Calculated properties

## TS2 (WO₂(OH)-OWO₂OH + H₃PO₄, W–O cleavage, WO₃ cluster model, aq.), 1 further explicit water, etchant at 1 mol/L, a path on which the metal first binds the new group; at this point: W-O forms
B3LYP-D4/C-PCM results
r(W–O_leaving): 1.895 Å
magnitude of the imaginary wavenumber: 72 cm^-1
tungsten–oxygen separation along the forming bond: 2.644 Å
angle between the forming bond and the leaving-group bond: 85 deg